HSE06 on r²SCAN geometries predicts that an H atom (neighbours In at 1.79 Å (which has 5 O), Ga at 2.14 Å (5 O); nearest O at 2.45 and 2.47 Å) at interstitial H (charge -1; as H on metal; nearest metals In at 1.8 Å, Ga at 2.1 Å, Ga at 2.6 Å, Ga at 2.8 Å and Ga at 2.8 Å) in amorphous InGaZnO4 (cooled at 3 K/ps) (remark: such values missed their lab check, which had only other elements; a learned potential made the glass; usually not the lowest form at this charge; includes a lasting rearrangement of the glass) has a NQCC C_Q for ²H of 0.060 MHz and a ηQ of 0.04.